Computed values

PBEsol gives CaSSe3Sr5Te2 [No. 8] an energy relative to the composition-weighted average of Ca6SSe3Te2 and Sr6SSe3Te2 in their C2/m forms of 14.41 meV atom⁻¹.